Simulation summary

When CuAu-ordered GaAlAs2 (space group P-4m2) is calculated with GFN1-xTB (tight binding), the relative total energy (R3m phase taken as zero) is -4.32 meV per atom.
We ran TM on wurtzite MgTe (space group P63mc) and found that its relative total energy (R3m phase taken as zero) is -0.58 meV per atom.
We ran DFT-r2SCAN on CdZnTe2 (space group I-42d) and found that its relative total energy (R3m phase taken as zero) is -17.96 meV per atom.
We ran LDA (VWN) on ScInS2 (space group P63/mmc) (remark: doubtful: it includes the strain energy of another functional's geometry) and found that its relative total energy (R3m phase taken as zero) is -16.13 meV per atom.
We ran DFT-HSE06 on cubic GeTe (remark: doubtful: it includes the strain energy of another functional's geometry) and found that its relative total energy (R3m phase taken as zero) is 34.89 meV per atom.
When Mg2SeTe (space group P4/mmm) is calculated with DFT-r2SCAN, the relative total energy (R3m phase taken as zero) is 72.55 meV per atom.
We ran DFT-HSE06 on SnHfO3 (space group R3m) (relaxed from R3c) (remark: doubtful: it includes the strain energy of another functional's geometry) and found that its relative total energy (R3m phase taken as zero) is -0.03 meV per atom.